Q: What does HSE06 give for BaCu₂AlS₄ [No. 23]?
A: The computed bandgap is 0.82 eV.

Task: estimate the r²SCAN result for Nb₃Mn₈Al [No. 8].
Answer: computed bandgap 0.00 eV

Q: What does HSE06 give for C16H16N2O5S [P21]?
A: The computed bandgap is 3.95 eV.

Q: What does HSE06 give for Rb₂Pu₃AsO₁₂ [No. 1]?
A: The computed bandgap is 1.95 eV.

Task: estimate the r²SCAN result for CaY₅ [No. 8].
Answer: computed bandgap 0.00 eV

Task: estimate the HSE06 result for C₂₀H₁₆Cl₆N₄O₄ [No. 2].
Answer: computed bandgap 1.51 eV

Q: What does r²SCAN give for inverse perovskite Sm₃InN (remark: 4f levels left out)?
A: The computed bandgap is 0.00 eV.

Q: What does HSE06 give for SrLa₃P₄ [No. 13]?
A: The computed bandgap is 0.00 eV.

Task: estimate the HSE06 result for Ac₂MnPuS₆ [No. 148].
Answer: computed bandgap 1.33 eV

Q: What does HSE06 give for LiAgFeBr₅ [No. 15]?
A: The computed bandgap is 2.51 eV.

Task: estimate the HSE06 result for AgHg₂AlTe₄ [No. 121].
Answer: computed bandgap 0.97 eV

Q: What does r²SCAN give for Sc3ZrC2S2 [P3m1]?
A: The computed bandgap is 0.00 eV.

Q: What does HSE06 give for LiAgNpO₅ [No. 15]?
A: The computed bandgap is 1.46 eV.

Task: estimate the HSE06 result for ordered Cu₄Te₀.₅S₂.₅ [No. 216].
Answer: computed bandgap 0.00 eV

Task: estimate the HSE06 result for Cs₂PrBiS₄ [No. 10] (remark: 4f levels left out).
Answer: computed bandgap 2.60 eV

Task: estimate the HSE06 result for Tl₃BiPu₂S₆ [No. 12].
Answer: computed bandgap 1.83 eV

Q: What does r2SCAN+U give for SrBi₂FeO₆ [No. 146]?
A: The computed bandgap is 0.00 eV.

Task: estimate the HSE06 result for Sr₃IrN₃ [No. 176].
Answer: computed bandgap 0.00 eV

Q: What does HSE06 give for VFeNiAl [F-43m]?
A: The computed bandgap is 0.00 eV.

Task: estimate the r²SCAN result for YSnGe2 [P4/mmm].
Answer: computed bandgap 0.00 eV

Task: estimate the HSE06 result for La4Hf3O12 [P-1].
Answer: computed bandgap 5.27 eV

Q: What does HSE06 give for La₂PdO₄ [No. 64]?
A: The computed bandgap is 1.37 eV.

Q: What does HSE06 give for RbTbIn₂I₆ [No. 146] (remark: 4f levels left out)?
A: The computed bandgap is 3.10 eV.

Task: estimate the HSE06 result for AlNpF₆ [No. 225].
Answer: computed bandgap 3.70 eV

Q: What does HSE06 give for Bi₃Al₅O₁₂ [No. 230]?
A: The computed bandgap is 4.36 eV.

Q: What does HSE06 give for NaPtO(SO₄) [No. 15]?
A: The computed bandgap is 1.49 eV.

Task: estimate the HSE06 result for RbAg₂BiCl₆ [No. 146].
Answer: computed bandgap 3.87 eV

Task: estimate the r2SCAN+rVV10 result for Cs₃TaSe₄ [No. 62].
Answer: computed bandgap 2.76 eV

Task: estimate the HSE06 result for FrCa(CO₃)F [No. 189].
Answer: computed bandgap 6.12 eV

Q: What does HSE06 give for MnRhO₄ [No. 109]?
A: The computed bandgap is 0.14 eV.

Task: estimate the r²SCAN result for AgCuPd2F8 [P-1].
Answer: computed bandgap 0.00 eV

Q: What does HSE06 give for Rb₃Ag₂VBr₉ [No. 164]?
A: The computed bandgap is 0.00 eV.